Calculated properties

Crystal; Symmetry; Method; Magnetic moment [μB/atom]
intermetallic Ti₃Ni₂Al; Pmc2₁; DFT (r2SCAN); 0.0
RbNaOsF₆ (rubidium sodium osmium fluoride); P312; DFT (r2SCAN); 0.2
intermetallic CoRh₃Ir₁₂; P4/mmm; DFT (r2SCAN); 0.0
NiFeF4; Pnc2; r²SCAN+U; 0.0
Ba₂RhHfO₆ (barium rhodium hafnium oxide); Fm3̄m; DFT (r2SCAN); 0.1
SrVF₅ (strontium vanadium fluoride); C2/c; r²SCAN+U; 0.0
intermetallic Ca₅Sn₂; Ibam; DFT (r2SCAN); 0.0
intermetallic MoCo₂Ir; Amm2; DFT (r2SCAN); 0.0
intermetallic Ni₁₄PdPt; Amm2; DFT (r2SCAN); 0.7
Ba₃Ru₂O₇ (barium ruthenium oxide); Cmmm; r²SCAN+rVV10; 0.4
thallium cobalt trichloride; P6₃/mmc; r²SCAN+U; 0.0
intermetallic Ca₂MnAu₄Ga₃; P4̄m2; DFT (r2SCAN); 0.0